At the N12 level, Ti2AlN MAX phase shows an electronic DOS in a window of about ±0.4 eV centered on the Fermi energy of 0.469 states/eV per atom. At the r2SCAN meta-GGA level, a neutral Sb vacancy in CaPt7Sb2P2 (space group I4/mmm) (24-atom cell) (remark: doubtful: the average over energy may be far from the value at the Fermi level itself, and can even change the other way) shows an electronic DOS in a window of about ±0.4 eV centered on the Fermi energy of 0.346 states/eV per atom. At the DFT (PBEsol) level, a (101) slab of tetragonal CsCo2P2 (space group I4/mmm) (14.1 Å thin film) shows a vacuum work function of 3.95 eV. According to HISS, a (10-10) slab of YPt2Sn (t ≈ 12 Å, outermost Pt atoms replaced with Au) has a vacuum work function of 3.65 eV. At the r2SCAN+D3(BJ) level, monoclinic Ca2Pt2Sn (space group C2/m) shows an electronic DOS in a window of about ±0.4 eV centered on the Fermi energy of 0.434 states/eV per atom. At the HSE06 hybrid DFT level, cubic NbCoPb (space group F-43m) shows a volume of 17.8 Å3/atom. At the PBEsol+DMFT level, a (110) slab of Fe4Ge (t ≈ 9 Å, outermost Fe atoms replaced with Mo) shows a largest long-lived d-shell local moment in the paramagnetic state of 1.532 μ_B and a largest unscreened (instantaneous) d-shell local moment of 2.180 μ_B. According to DFT (PBEsol), Bi substituting for Se in Ba2Ag2SeTeF2 (space group P4mm) (1 in 4) (remark: doubtful) has a total spin magnetic moment of the cell of 0.327 μ_B and a largest atomic spin magnetic moment of 0.063 μ_B. At the MACE-MPA-0 (machine-learned potential) level, a (10-10) slab of hexagonal BaIrO3 (space group P63mc) (19.8 Å thin film) shows a surface energy per unit area of 0.54 J/m². According to r2SCAN meta-GGA, a (010) slab of orthorhombic Pt5AgZn6 (space group Cmmm) (18.0 Å thin film) has a vacuum work function of 4.78 eV. According to HSE06 hybrid DFT, monoclinic ordered Ba1.5Ca0.5ZnNSb (space group Pm) has an alloy formation enthalpy from the P21/m parent compounds Ca2ZnNSb and Ba2ZnNSb of 14.94 meV atom⁻¹. According to MACE-MPA-0 (machine-learned potential), an In dopant on a Si site (InSi) in rhombohedral HfGe2Si3N8 (space group R-3m) (1 out of 6) has a substitutional energy of 4.35 eV. At the r2SCAN meta-GGA level, a S dopant on a B site (SB) in ReB2-type WB2 (space group P63/mmc) (1 out of 16) shows a unit cell dimension a of 2.951 Å, a unit cell dimension c of 7.765 Å, an average distance from the dopant site to its 3 nearest neighbors of 1.989 Å and a change in average atomic volume of 2.208 %. At the r2SCAN meta-GGA level, orthorhombic Mn12W2CrFe (space group Imm2) (remark: doubtful) shows a net spin moment of 0.46 μB/atom. According to HSE06 hybrid DFT, a (100) slab of orthorhombic VNbO4 (space group Cmm2) (6.6 Å thin film) (remark: doubtful: it includes the strain energy of another functional's geometry) has a surface energy per unit area of 0.86 J/m². At the r2SCAN+SOC level, a (11-20) slab of rhombohedral LaPtPdIn (space group R3m) (4.6 Å thin film) shows a surface energy per unit area of 1.08 J/m². According to DFT (PBEsol), hexagonal TiCu2 (space group P6/mmm) has an electronic DOS in a window of about ±0.4 eV centered on the Fermi energy of 0.689 states/eV per atom. According to WC, the (10-11) surface of Sr4In2Ga (space group R-3m) (4.8 Å film) has a vacuum work function of 2.40 eV. At the mTASK level, a neutral Pd antisite on the Sc site (PdSc) in tetragonal ScCr2Pd9 (space group P4/mmm) (48-atom host supercell) (remark: not the ground state) shows an electronic DOS in a window of about ±0.4 eV centered on the Fermi energy of 0.970 states/eV per atom, a spin polarisation near the Fermi level of 42.69 % and a largest atomic spin magnetic moment of 3.946 μ_B. According to DFT (PBEsol), monoclinic Co2Ni3Cu2 (space group Cm) has a density of 9.385 g/cm³, a mean nearest-neighbor separation of 2.430 Å, a unit cell dimension a of 10.74 Å, a unit-cell parameter b of 2.463 Å, a unit cell dimension c of 6.073 Å and a lattice parameter β (conventional cell) of 111.9 °. At the r2SCAN+rVV10 level, a Ge dopant on a Si site (GeSi) (4-fold site) in monoclinic Zr2NiSi2 (space group C2/m) (1 out of 12) shows an electronic DOS in a window of about ±0.4 eV centered on the Fermi energy of 0.508 states/eV per atom. According to DFT (PBEsol), a Cu dopant on an Al site (CuAl) in hexagonal Ta4AlC3 (space group P63/mmc) (25% Cu-doped) has an electronic DOS in a window of about ±0.4 eV centered on the Fermi energy of 0.323 states/eV per atom. According to r2SCAN meta-GGA, K16BC15 (space group P2) (remark: doubtful) has a theoretical largest eigenvalue gap in the neighborhood of the Fermi level of 1.763 eV. According to OFR2, Au substituting for Pd (site 3 of 3) in La2Pd4InSi3 (space group P-4m2) (1 in 16) (remark: doubtful: it includes the strain energy of another functional's geometry) has a substitutional energy of 0.41 eV. At the HSE06 hybrid DFT level, a neutral Zn antisite on the Cd site (ZnCd) in tetragonal CdZn2SeTe2 (space group I-4m2) (30-atom supercell, referenced to the pure elements) (remark: doubtful: it includes the strain energy of another functional's geometry) shows a formation energy of -0.14 eV. According to HLE16, a (100) slab of Cd2HgTe3 (~14 Å slab cut parallel to {11-20} of the hexagonal parent structure, with S occupying the outermost Te sites) has an ionisation energy of 6.92 eV. At the HSE06 hybrid DFT level, a vanadium dopant on a Ti site in tetragonal TiW7 (space group P4/mmm) (1 out of 4) shows an electronic DOS in a window of about ±0.4 eV centered on the Fermi energy of 0.327 states/eV per atom. According to HSE06 hybrid DFT, a (100) slab of monoclinic MgSnFeF6 (space group C2) (10.5 Å thin film) has a theoretical VBM–CBM gap of 3.80 eV. According to DFT (PBEsol), the neutral Ru vacancy (VRu) (next to 9 Al, 1 Ni and 4 Ru) in orthorhombic Ru2NiAgAl6 (space group Amm2) (30-atom host supercell) has an electronic DOS in a window of about ±0.4 eV centered on the Fermi energy of 0.279 states/eV per atom. At the DFT-LDA level, Zr substituting for Np in NpAl3 (space group Pm-3m) (1 in 8) shows a total spin magnetic moment of the cell of 4.919 μ_B and a largest atomic spin magnetic moment of 3.406 μ_B. At the DFT (PBEsol) level, the neutral Bi vacancy (VBi) in orthorhombic HfTiBi (space group Pnma) (24-atom host supercell) shows an electronic DOS in a window of about ±0.4 eV centered on the Fermi energy of 0.921 states/eV per atom. At the r2SCAN meta-GGA level, a (001) slab of orthorhombic Sc6Ru5Ag (space group Immm) (13.5 Å thin film) shows a surface energy per unit area of 2.15 J/m².